First-principles data

Calculations on InAg (Pnma) with DFT-PBEsol yield a V/N of 20.2 A^3/atom.
Calculations on WV3Zr2 (R-3m) with DFT (LDA) yield a density of states within about 0.4 eV of the Fermi energy of 1.399 states/eV per atom.